ordered InP<sub>0.75</sub>Sb<sub>0.25</sub> [Pmm2], substitutional Si on the In site (next to 2 P and 2 Sb), 1 in 16 | MS1 (remark: doubtful: it includes the strain energy of another functional's geometry) | substitution energy: 1.30 eV
Zr<sub>3</sub>Ir<sub>2</sub>RhGa<sub>3</sub> [P-62m] | PET-OMat-S (machine-learned potential) | bulk modulus: 155 GPa
ordered PtSe<sub>1.4</sub>Te<sub>0.6</sub> [Cm], two-dimensional structure, 2 layers | HSE06+D3(BJ) (remark: doubtful: this k-mesh is coarse for a metal) | electron affinity: 5.02 eV
Ba<sub>4</sub>SbAsH<sub>2</sub> [Imma] | PET-MAD-S 1.6 (machine-learned potential) | volume: 30.5 Å³/atom
LiGaSi [F-43m], (110) surface, 10.3 Å film | r²SCAN+D3(BJ)-ATM+SOC (remark: doubtful) | work function: 4.16 eV
ScAlO3 perovskite [Pnma], Sr substituting for Sc, 1 in 8 | PBEsol+U | net spin moment of the cell: 0.967 μB | largest spin moment on one atom: 0.141 μB
ZnAlNO [Pca2<sub>1</sub>] | PBEsol | volume: 11.1 Å³/atom
IrIn2O6 [Pnnm] | HISS+SOC | computed band gap: 0.00 eV